| crystal | system | theory | remark | interatomic distance between the reacting hafnium and oxygen atoms at the transition state [Å] | interatomic distance between the reacting chlorine and silicon atoms at the transition state [Å] | interatomic distance between the reacting hafnium and chlorine atoms at the transition state [Å] | interatomic distance between the reacting oxygen and silicon atoms at the transition state [Å] |
|---|---|---|---|---|---|---|---|
| amorphous SiO2 surface with an OH density of 4.1 nm⁻² | reaction [C5H9O2]* + HfCl4 → Cl* + [C5H9O2]HfCl3 at a full inhibitor layer of pivalic acid (bound by tBuCOOH + OH* → C5H9O2* + H2O; 2.8 per nm²), less one molecule per cell,, lateral cell area: 1.45 nm² | r2SCAN+rVV10 | one patch of a glass that a learned potential made; the slab has a lower form | 2.41 | 2.57 | 2.47 | 1.94 |